formula & symmetry & theory & result \\
\hline
Ca$_{3}$AlSb$_{3}$ & Pnma, No. 62 & r2SCAN+rVV10 & valence-band separation E$_{v1}$ − E$_{v2}$ 0.00 eV \\
Sc2Ti2CSb2 & I4/mmm & DFT (r2SCAN) & shortest Ti–C bond length 2.11 angstrom; shortest Sc–C bond length 2.30 angstrom; shortest Ti–Sb bond length 2.96 angstrom \\
Hf2Ni2Ga & P4/mbm & DFT (r2SCAN) & ⟨ε$_{2}$^inter⟩ (800–2500 nm) 35 \\
CsRbAt2O6 & Pm & DFT (r2SCAN) & 5p-projected electron count per Cs site in the occupied bands 6.0; barycentre of the filled part of the Cs 5p band referenced to the valence band edge E$_{v}$ -6.44 eV; 4p-projected electron count per Rb site in the occupied bands 6.0; barycentre of the filled part of the Rb 4p band referenced to the valence band edge E$_{v}$ -9.15 eV; 6p-projected electron count per At site in the occupied bands 2.0; barycentre of the filled part of the At 6p band referenced to the valence band edge E$_{v}$ -4.92 eV \\